Calculated properties

According to r2SCAN+rVV10, substitutional Sb on the Se site in freestanding 1T-ZrSe2 monolayer (remark: such values missed their lab check) has a (0/-) acceptor level above the valence band of 0.45 eV, a (0/-) acceptor level below the conduction band of 0.39 eV and an ε(0/-1) − E_vac of -5.54 eV.

According to HISS, the P-vacancy pair (PC–VC) in 4H-SiC (P6_3mc) (h and k C sites, moment 1 μB for q = +2 and 0 μB for q = +1, metastable structure for q = +2) (remark: this method missed its lab check) has a (2+/+) double donor level above the valence band of 1.28 eV and a (2+/+) double donor level below the conduction band of 2.40 eV.

At the PBEsol on r2SCAN geometries level, an interstitial Mn impurity in hydrogenated silicon nitride dielectric (amorphous SiN:H, [H] = 20 at.%) (energetically preferred site of each cell, arithmetic mean over cells) (remark: not checked against measurements; the glass is a bond-switching model; the guest binds to a flaw of the glass in some cells; inside a band) shows a (3+/2+) triple donor level above the valence band of -0.27 eV.

According to r2SCAN+rVV10 with HSE06 band edges, the Au interstitial (Au_i) in Bi3SbTe6 (R-3m) (ordered alloy) (remark: a lower state may be missing; spin-orbit coupling matters here, and is left out; less sure for a partly filled d or f shell; a charge may not be stable; this method missed its lab check) has a (+/-) transition level above the valence band of 0.67 eV and a (+/-) transition level below the conduction band of 0.03 eV.

According to r2SCAN, the Zn-vacancy pair (ZnGa–VGa) in wurtzite GaN (total magnetic moment 1 μB for q = +1 and 0 μB for q = 0) (remark: the same atoms are lower as another defect; this method missed its lab check) has a (+/0) donor level above the valence band of 0.63 eV and a (+/0) donor level below the conduction band of 1.73 eV.

According to DD-RSH-CAM, Al-site Ta (TaAl) in AlGa3P4 (P-43m) (ordered alloy) (remark: spin-orbit coupling matters here, and is left out; less sure for a partly filled d or f shell) has a (2+/+) double donor level above the valence band of 0.49 eV, a (2+/+) double donor level below the conduction band of 1.89 eV, a (+/0) donor level above the valence band of 1.01 eV and a (+/0) donor level below the conduction band of 1.36 eV.

At the HISS level, C on N's site in Si2N2O (Cmc21) (net spin 0 μB at charge +1 and 1 μB at charge 0) (remark: this method missed its lab check) shows a (+/0) donor level above the valence band of 0.41 eV and a (+/0) donor level below the conduction band of 7.02 eV.

According to r2SCAN, Mo-site Ti (TiMo) in 2H-MoS2 (P6_3/mmc) (total magnetic moment 0 μB for q = 0 and 1 μB for q = -1) (remark: this method missed its lab check) has a (0/-) acceptor level above the valence band of 0.08 eV and a (0/-) acceptor level below the conduction band of 0.91 eV.